First-principles data

## iron (Fe) (Im-3m, No. 229), C in an interstitial position (C$_{i}$), FM order, CH$_4$/H$_2$ atmosphere with 1 bar of each gas, with compound formation suppressed
PBEsol on rescaled RPBE geometries results
remark: the same calculation in RPBE missed its lab check on heats of solution
log10 of the solubility in C atoms per host atom (100 °C): -17.6
log10 of the solubility in C atoms per host atom (400 °C): -7.2
log10 of the solubility in C atoms per host atom (800 °C): -2.2